## PtNi2Cu2Al5 (P4mm)
PBEsol results
bulk modulus: 159 GPa

## Ag₂Zn₃Ga₃ (R32)
PBEsol results
bulk modulus: 93 GPa

## RbPtO₆I (P3̄1m)
SevenNet-0 (machine-learned potential) results
bulk modulus: 47 GPa

## Sc₇V₂Te₂ (Imm2)
PET-OMat-S (machine-learned potential) results
bulk modulus: 62 GPa

## CrMn₂AlB₄ (Pmmm)
HSE12s results
bulk modulus: 291 GPa

## BaMgAg₂Nb₂O₈ (P3̄)
MACE-MPA-0 (machine-learned potential) results
bulk modulus: 76 GPa

## CoAs₂O₆ (P3̄1m)
SevenNet-l3i5 (machine-learned potential) results
bulk modulus: 142 GPa

## CdPbAs₂ (I4̄2d)
PBEsol results
bulk modulus: 49 GPa